DFT results

*MoO2Cl2 → *MoOCl2 + *O on Mo(110) predosed with hydrogen to 5.3 atoms nm⁻² (1.12 nm² cell) was studied in harmonic transition-state theory on RPBE//rev-vdW-DF2 (remark: it may split as it lands; may be too fast, as any rise to the separated fragments isn't counted), where its log10 of the forward rate constant in s⁻¹ (200 °C) equals 11.0, its log10 of the forward rate constant in s⁻¹ (300 °C) equals 11.4 and its log10 of the forward rate constant in s⁻¹ (400 °C) equals 11.7.
the reaction Rh(acac)(cod)* → Rh(cod)* + acac* on Rh(111) precovered with 5.7 NH per nm² (1.57 nm² cell, acac: acetylacetonate, cod: 1,5-cyclooctadiene) was studied in harmonic transition-state theory on RPBE//rev-vdW-DF2 (remark: may be too fast, as any rise to the separated fragments isn't counted; the reactant is unbound in this method, so this means little), where its log10 of the forward rate constant in s⁻¹ (200 °C) equals -17.0, its log10 of the forward rate constant in s⁻¹ (300 °C) equals -12.0 and its log10 of the forward rate constant in s⁻¹ (400 °C) equals -8.5.
hfac ligand loss from Ru(hfac)(CO)* to give Ru(CO)* and hfac* on Ru(0001) (hfac: hexafluoroacetylacetonate) was studied in harmonic transition-state theory on RPBE//rev-vdW-DF2 (remark: the saddle has no imaginary mode on a rigid slab), where its log10 of the forward rate constant in s⁻¹ (200 °C) equals 5.9, its log10 of the forward rate constant in s⁻¹ (300 °C) equals 7.1, its log10 of the forward rate constant in s⁻¹ (400 °C) equals 8.0 and its log10 of the backward rate constant in s⁻¹ (300 °C, per site at unit coverages) equals 8.6.
the reaction SiF* + H* → HF* + Si* on Ir(211) was studied in harmonic transition-state theory on rev-vdW-DF2 (remark: this method missed its lab check on barriers), where its log10 of the forward rate constant in s⁻¹ (200 °C, per site at unit coverages) equals -9.9, its log10 of the forward rate constant in s⁻¹ (300 °C, per site at unit coverages) equals -5.8, its log10 of the forward rate constant in s⁻¹ (400 °C, per site at unit coverages) equals -2.9 and its log10 of the backward rate constant in s⁻¹ (300 °C, per site at unit coverages) equals 11.2.